[r2SCAN+rVV10] amorphous Al-Ca-Si-O-N (cation ratio Al:Ca:Si = 50:41:9, N/(N+O) = 0.17) (remark: a learned potential made the glass): mass density = 2.993 g/cm^3, Young's modulus (Y) = 109 GPa, average cation coordination number = 4.87, average bond distance = 2.093 Å, formation energy = -2.90 eV per atom
[a learned potential] amorphous Si-O-N (N/(N+O) = 0.11): mass density = 2.325 g/cm^3, number density of atoms = 69.89 atoms/nm³, average cation coordination number = 3.997